Simulation summary

1. amorphous InGaZnO4 of low density (4.75 g/cm³), O vacancy holding one H (charge 0; as H on metal; the missing O was bonded to 2 In and 1 Ga; nearest metals Ga at 1.6 Å, In at 2.3 Å, In at 3.2 Å, Ga at 3.3 Å and In at 3.6 Å): DFT-r2SCAN (remark: not checked against measurements; a learned potential made the glass; this form is never the stable one in HSE06) rms EPR linewidth ΔB_rms (whole pattern, In, Ga and H hyperfine structure) 802.8 mT, overall ESR hyperfine broadening from In, Ga and H nuclei (standard deviation σ, single dominant nucleus excluded) 35.1 mT, participation ratio (PR) of the spin density as a fraction of a roughly 170-atom cell 0.025